Calculated properties

monoclinic Ti2HfGeO8 in P2/m, No. 10 / PBEsol0 / calculated minimum vertical band gap: 3.978 eV
trigonal TiHfCs2Br6 in P-3m1, No. 164 / DFT (r2SCAN) / DOS near EF (about ±0.2 eV): 0.076 states/eV per atom / spin polarization around the Fermi energy: -42.58 % / largest local magnetic moment (spin contribution): 1.498 μB
FeGe3SeSTe2 in Pm / PET-OMat-S (machine-learned potential) (remark: not the ground state) / formation energy from the elements: -0.03 eV/atom
alpha-Ga2O3 in R-3c, +1.5% uniaxial strain along [1-100], other dimensions held / DFT-PBEsol / calculated Eg: 2.49 eV [experiment: unstrained Ga2O3 (α, corundum, R-3c): band gap 5.1 eV]
monoclinic Ga3GdO6 in Cm, No. 8, +3.6% (001) biaxial strain / DFT-PBE / longest O bond length in the first coordination shell: 2.335 Å / out-of-plane strain normal to (001): -1.980 %
hexagonal PbSc2ZnO6 in P-6m2, No. 187 / MACE-MPA-0 (machine-learned potential) / average volume per atom: 13.0 Å3/atom
ZrNbO4 in P-4m2 / DFT-PBEsol / DOS near EF (about ±0.2 eV): 0.638 states/eV per atom
cubic AgSb3 in Pm-3m, No. 221 / DFT-PBEsol (remark: doubtful) / mean Fermi velocity ⟨vF⟩: 6.886 10⁵ m/s